Simulation summary

PBE0-D3(BJ)//ωB97X-D3(BJ) run on gaseous SiH3(OH), name: silanol (remark: not checked against measurements) finished: first vertical ionization energy = 11.24 eV, adiabatic ionization energy (AIE) = 10.68 eV
ωB97X-D3(BJ) run on homogeneous gas-phase silylation step GeCl₄ + SiH₄ → GeCl₃SiH₃ + HCl finished: Ge–Cl bond distance (reacting bond, first reactant) = 2.11 Å, Ge–Cl Mayer bond order in the first reactant (reacting bond) = 1.12, Hirshfeld partial charge on the Ge atom of the first reactant = 0.42 e, length of the reacting H–Si bond in the second reactant = 1.48 Å, Mayer bond order (MBO) of the reactive H–Si bond in the second reactant = 0.96